First-principles data

1. orthorhombic TiCoSi(101) surface [No. 62]: r²SCAN surface energy σ 2.3 J/m²
2. cubic TiCoRuAl(210) surface [No. 216], ISPIN = 1: r²SCAN surface energy σ 3.0 J/m²
3. orthorhombic Sr₃Pd₂Bi₃(041) surface [No. 63]: r²SCAN surface energy σ 0.6 J/m²
4. rhombohedral SrSc₁₇B₃₆(112̄3) surface [No. 166]: r²SCAN (remark: perhaps lowered by a distortion) surface energy σ 2.5 J/m²
5. tetragonal Sc₅Si₄(302) surface [No. 92]: r²SCAN surface energy σ 1.5 J/m²
6. trigonal Ir₂Al₃(0001) surface [No. 164]: r²SCAN surface energy σ 1.8 J/m²
7. Zr2AuBe2 [P4/mbm], (211) surface: r²SCAN surface energy σ 2.1 J/m²
8. orthorhombic HfCrCo(013) surface [No. 38]: r²SCAN surface energy σ 2.4 J/m²
9. tetragonal AgZn₂GaO₄(101) surface [No. 121]: r²SCAN (remark: may be polar) surface energy σ 1.2 J/m²
10. Ni5O8 [R-3m], (0001) surface: r2SCAN+U surface energy σ 1.0 J/m²
11. triclinic Ag₁₆Ga₈B₈SeS₃₁(11̄0) surface [No. 1]: r²SCAN surface energy σ 0.4 J/m²
12. Rb4SnO3 [Pbca], (010) surface: r2SCAN+rVV10 surface energy σ 0.3 J/m²